With r2SCAN on HSE06 geometries, we obtain for the (Zn_Al + Ge_Al) complex in 2H-aluminium nitride (charge +1, spin 1/2, about C1 symmetry, nucleus: N with 3 Al at 1.85 to 1.89 Å and 1 Zn at 1.95 Å, 3.29 Å from the atom with the most spin) an e²Qq/h (¹⁴N) of 1.14 MHz and a Voronoi atomic spin population ρ of 0.075 electrons.